Simulation summary

| Formula | Symmetry | Method | Result |
|---|---|---|---|
| Cu2HfTeSeS | C2/m | r²SCAN | barycentre of the filled part of the Te 5p band referenced to the valence band edge E_v -3.78 eV; number of electrons in occupied 4p states per Se atom 4.6; barycentre of the filled part of the Se 4p band referenced to the valence band edge E_v -3.58 eV; number of electrons in occupied 3p states per S atom 4.7; barycentre of the filled part of the S 3p band referenced to the valence band edge E_v -4.50 eV |
| RbTlAgCl6 | C2 | r2SCAN+rVV10 | barycentre of the filled part of the Ag 4d band referenced to the valence band edge E_v -3.09 eV; number of electrons in occupied 3p states per Cl atom 5.5; barycentre of the filled part of the Cl 3p band referenced to the valence band edge E_v -1.91 eV |